Computed values

PBEsol run on hexagonal YNiIn (P6_3/mmc) finished: ΔEf = -0.44 eV/atom
r²SCAN run on La5As4Sb (I4/mmm) finished: density of states within about 0.2 eV of the Fermi energy = 0.052 states/eV per atom
PET-OMat-S (machine-learned potential) run on tetragonal YAg5Al2 (I4/mmm) (remark: without LO-TO splitting) finished: highest Γ-point phonon frequency = 204 1/cm
CHGNet 0.3.0 (machine-learned potential) run on trigonal Co7Ni2Cu (P3m1), uniaxial strain ∥ [0001]: -3.6% finished: cell volume per atom = 10.7 Å^3/atom
PBEsol run on cubic MnPtPdSn (F-43m), at 4 GPa finished: net magnetic moment μ = 1.01 μ_B/atom
PBEsol run on orthorhombic Sc4Bi3Se (Cmmm) finished: cell volume per atom = 24.6 Å^3/atom
WC run on trigonal In2CAt2 (P-3m1) finished: calculated band-gap energy = 0.00 eV
PBEsol+DMFT run on tetragonal LuMn2Sn2 (I4/mmm) (remark: not the ground state) finished: largest long-lived d-shell local moment in the paramagnetic state = 3.128 Bohr magnetons, largest instantaneous d-shell magnetic moment = 3.368 Bohr magnetons